Formula	Space group	Case	expt.	Theory	Remark	Theoretical bandgap energy [eV]
C2H6N10S2	P-1	-0.5% biaxial strain in the (001) plane	-	PBE0-1/3	-	4.79
Cd2Cu2PAs	P-6m2	on the lattice of Ca2Cu2PAs	-	HSE06	-	0.00
Cu1 Mg1 Ru1 Zn1	Pmmm	+1.2% biaxial strain in the (001) plane	-	HSE06	-	0.00
Y2Ni4In3	P-3m1	on the lattice of Y2Pd4In3	-	HSE12	-	0.00
Bi4 O9 Y2	C2/m	-	-	revTPSS	-	1.19
TiSiO4 (titanium orthosilicate)	I4_1/a	-	-	GW (G0W0 from r2SCAN)	-	4.17
ordered RbAlSe1.5S0.5	P1	at 3 GPa	-	HSE06	-	4.09
In3 Pt1 Sn2 Sr3	P-62m	-	-	LDA	-	0.00
As3 Cd1 Cs1 O6	R3	-	-	r2SCAN	-	3.04
Br4 H2 Lu1 Sc1	P-6m2	-	-	DD-r2SCANH	-	4.52
O1 Se3 Te1	P1	+3% uniaxial strain along [010]	-	PBEsol	-	1.10
Br2 Ca1 I2 Rb2	I4/mmm	-	-	HSE06	-	4.94
In5Ga2SbN8	P3m1	-	-	LDA	-	0.00
ordered Mg0.5Cd0.5SnO2	Cmmm	-	-	HSE06	-	0.00
Pt1 S3 Se1 Zr1	Pm	-	-	GW (G0W0 from HSE06)	-	1.83
Ruddlesden–Popper Sr3Ti2O7	I4/mmm	+1.5% biaxial strain in the (100) plane, other dimensions held	unstrained Sr3Ti2O7 (layered perovskite, I4/mmm): band gap 3.2 eV	HSE06	-	3.38
F6 Hf1 Nb1	Fm-3m	-	-	r2SCAN	doubtful: a missing or small moment may come from starting with too little spin, or none	0.00
Pb1 S4 Sn2 Zn1	P2/m	on the lattice of PbSn2ZnSe4	-	PBEsol	-	0.00
C10H10CuN2S8	P-1	-	-	HISS+SOC	-	0.00
Ag2 Sn5	C2/m	on the lattice of Ag2In5	-	AM05	-	0.00
Ga1 In1 Se2 Te2 Zn1	C2	-	-	HSE03	-	1.53
AgCu2PTe4	I-42m	-	-	N12	doubtful: the gap is so narrow that the bands may be crossed or inverted	0.09
Cd2Zn2SeTe3	Amm2	-	-	HSEsol	-	1.20
ordered Zn0.5Cd0.5KF3	P4/mmm	at 3 GPa	-	r2SCAN	-	3.84
Hf2TeSeH2Br2	Pm	-	-	GW (G0W0 from r2SCAN)	-	2.58
K2SiAsP	Ima2	-	-	GLLB-SC	-	2.64
ordered Cd0.8Hg0.2S0.8Te0.2	Cm	-0.8% biaxial strain in the (001) plane	-	HSE06	-	0.97
C4H4O2	P2_1	+3% biaxial strain in the (001) plane	-	HSE06+D3	-	5.02
Ba1 Ca1 Cu1 Ge3 Zn4	P-4m2	+3% biaxial strain in the (001) plane	-	HSE06	-	0.00
Ge4SeTe3	Pm	-	-	B1WC	doubtful: the step to a band edge, which was taken from another method's bands, may not hold here	0.91
Ba1 Hg3 Mg2 O6	C2/m	-	-	HSE06	-	3.36
Ca1 Ga3 Li1	I-4m2	-4.5% uniaxial strain along [100]	-	PBEsol	-	0.00